DFT results

r²SCAN gives an In atom (bonded to 5 O; 3.09 Å from the defect) at an O vacancy holding one H (charge -1; as H on metal; the missing O was bonded to 2 In and 1 Ga; nearest metals In at 1.6 Å, In at 2.1 Å, Ga at 2.4 Å, Zn at 3.6 Å and In at 3.9 Å) in amorphous In-Ga-Zn oxide (In:Ga:Zn = 10:1:1) (remark: not checked against measurements; a learned potential made the glass; it may ionize in a larger cell; metals trap two of the electrons, and in HSE06 such forms are almost never as stable as charge +1; without the cell's charged background, about 0.2 eV higher per unit of positive charge; with the core hole its sign may differ) an In 1s BE shift (initial state only) vs. mean In BE of the defect-free film of 0.47 eV and a ΔEB(In 1s, initial state) with respect to the same site in the defect-free cell of 0.02 eV. r²SCAN predicts that an In atom (bonded to 5 O; 3.44 Å from the defect) at interstitial H (charge +1; as a hydroxyl; nearest metals In at 2.5 Å, In at 2.5 Å, In at 2.8 Å, In at 3.0 Å and In at 3.3 Å) in amorphous In-Ga-Zn oxide (In:Ga:Zn = 4:1:1) (remark: not checked against measurements; a learned potential made the glass; without the cell's charged background, about 0.2 eV higher per unit of positive charge; with the core hole its sign may differ) has an In 1s BE shift (initial state only) vs. mean In BE of the defect-free film of -0.07 eV and a ΔEB(In 1s, initial state) with respect to the same site in the defect-free cell of 0.05 eV. r²SCAN predicts that an In atom (bonded to 5 O; 3.79 Å from the defect) at an O vacancy (charge 0; the missing O was bonded to 3 In; nearest metals In at 1.6 Å, In at 1.8 Å, In at 2.3 Å, Ga at 3.6 Å and In at 3.8 Å) in a-InGaO (In:Ga = 3:1) (remark: not checked against measurements; a learned potential made the glass; with the core hole its sign may differ) has an In 1s BE shift (initial state only) vs. mean In BE of the defect-free film of -0.21 eV and a ΔEB(In 1s, initial state) with respect to the same site in the defect-free cell of 0.17 eV. r²SCAN gives an In atom (bonded to 6 O; 2.80 Å from the defect) at interstitial H (charge -1; as a hydroxyl; nearest metals In at 2.6 Å, In at 2.8 Å, In at 2.8 Å, In at 2.8 Å and In at 2.8 Å) in a-InZnO (In:Zn = 5:1) (remark: not checked against measurements; a learned potential made the glass; it may ionize in a larger cell; metals trap two of the electrons, and in HSE06 such forms are almost never as stable as charge +1; includes a lasting rearrangement of the glass; without the cell's charged background, about 0.2 eV higher per unit of positive charge; with the core hole its sign may differ) an In 1s BE shift (initial state only) vs. mean In BE of the defect-free film of -0.32 eV and a ΔEB(In 1s, initial state) with respect to the same site in the defect-free cell of -0.45 eV.